DFT results

Calculations on BaCoInO4 [P63] with r²SCAN+U yield a mean atomic volume of 17.2 Å^3/atom.